Calculated properties

| Formula | Space group | System | Functional | Electron affinity [eV] |
|---|---|---|---|---|
| La2ScAlS6 | P21/c | (010) surface, ending in S over S and La, from the bulk band edges | HSE06 | 3.85 |